(101) surface of α-cristobalite SiO2 with 4.9 Q³ silanols/nm², band of the O-H stretch of OH bonded to Si (one mode per cell) at the reacting site after the step O-H* + MoOCl4 → O-MoOCl3* + HCl, cell covering 1.6 square nanometres by PBEsol (remark: not checked against measurements; the product may have lower forms) => infrared intensity per cell for polarization perpendicular to the surface 8.7 km/mol